BeZnTe2 (space group R3m) / AFQMC / cohesive energy: 2.954 eV/atom
SrPdSb (space group No. 187), +2% uniaxial strain along [1-100] / r²SCAN / lattice constant a: 4.621 Å / lattice constant c: 4.493 Å / density: 6.412 g/cm³ / mean distance to the nearest neighbour: 2.908 Å / shortest distance from Sb to its first shell of neighbours: 2.643 Å / longest distance from Sb to its first shell of neighbours: 2.658 Å
B2 cobalt aluminide (space group No. 221), +2% biaxial strain in the (111) plane / GGA-PBEsol / volume: 11.6 Å³ per atom
BaPtGa₂ (space group No. 166) / PET-OMat-S (machine-learned potential) / shear modulus (Hill average): 19.92 GPa / Young's modulus (Hill average): 53.44 GPa / elastic constant C11: 105.6 GPa / elastic constant C12: 62.36 GPa / elastic constant C13: 27.80 GPa / elastic constant C33: 76.37 GPa
TiCu₂ (space group No. 191) / GGA-PBEsol / energy of formation: -0.13 eV per atom
Fe₂CoIr₆ (space group No. 162), +4.5% biaxial strain in the (0001) plane / TM / volume: 14.1 Å³ per atom
NaS (space group P-1) / HSE06+BSE / binding energy of the lowest direct exciton: 1.363 eV / energy of the lowest bright exciton: 1.510 eV
MgHgSi₂P₄ (space group No. 82) / r²SCAN / mean electron mass: 0.27 electron masses
BaCdOSe (space group P63mc), +0.75% biaxial strain in the (0001) plane / r²SCAN / energy relative to the unstrained cell: 0.861 meV/atom / mean in-plane stress, positive in tension: 0.712 GPa
AlBN2 (space group P3m1), at 4 GPa / GLLB-SC / calculated band gap: 7.04 eV
Pb₄SnS₃Se₂ (space group No. 107) / PET-OMAD-S (machine-learned potential) (remark: without LO-TO splitting) / top optical phonon: 190 cm⁻¹
LiSc₂BiO₆ (space group No. 146) / HSE / calculated band gap: 3.49 eV
barium carbide (space group No. 12) / PET-MAD-S 1.6+D3(BJ) (machine-learned potential) / lowest optical phonon at the zone centre (negative if imaginary): 45.05 cm⁻¹
Cu2CdPbS2Te2 (space group Fmm2), at 2 GPa / HSE / volume: 25.5 Å³ per atom
ZrFe4Au (space group F-43m) / r2SCAN+rVV10 / net moment: 1.54 μB per atom
InAl₂P₃ (space group No. 119), +2% biaxial strain in the (001) plane, other dimensions held / r²SCAN / energy relative to the unstrained cell: 9.864 meV/atom / mean in-plane stress, positive in tension: 3.456 GPa
Au₅Cu (space group No. 47) / r²SCAN / electron-phonon coupling constant λ: 0.219 / electrons' mean free path at 300 K: 27.76 nm
HfNb₅C₃N₃ (space group No. 156) / r²SCAN / density of states within about 0.4 eV of the Fermi level: 0.310 states/eV per atom
ScAgZn₂ (space group No. 225) / GGA-PBEsol / volume: 15.9 Å³ per atom
TaOs2In (space group Fm-3m) / r²SCAN / density of states within about 0.2 eV of the Fermi level: 0.030 states/eV per atom
Mg2YN (space group R-3m) / optB86b-vdW / density of states within about 0.2 eV of the Fermi level: 0.501 states/eV per atom / mean Fermi velocity: 2.839 10⁵ m/s
Al₄SnSiS₂ (space group No. 82) / LDA / volume: 22.4 Å³ per atom
MgZrZn₆ (space group No. 123) / MS-B86bl / volume: 16.3 Å³ per atom
MgYPdCu (space group No. 216) / GGA-PBEsol / energy of formation: -0.47 eV per atom
Na₂GeBrCl₃ (space group No. 38) / LDA / mean electron mass: 0.58 electron masses
Ta₂W₂Ti (space group No. 2) / rev-vdW-DF2 / density of states within about 0.4 eV of the Fermi level: 1.059 states/eV per atom
VZn₃Ga₃ (space group No. 166) / PET-MAD-S 1.6 (machine-learned potential) / bulk modulus: 93 GPa
SrSnF₆ (space group No. 225) / LDA / static permittivity: 4.4
Cu₂TlAlOSe₃ (space group No. 1) / HSE / volume: 20.5 Å³ per atom
titanium dioxide-II, +2.4% uniaxial strain along [010] / GGA-PBEsol / energy relative to the unstrained cell: 3.671 meV/atom / uniaxial stress, positive in tension: 4.779 GPa
ThOHI (space group R-3m) / r2SCAN+D3(BJ) / energy of formation: -2.40 eV per atom
La₄Ag₃Zn (space group No. 123) / PET-OMAD-S (machine-learned potential) / lowest optical phonon at the zone centre (negative if imaginary): 35.49 cm⁻¹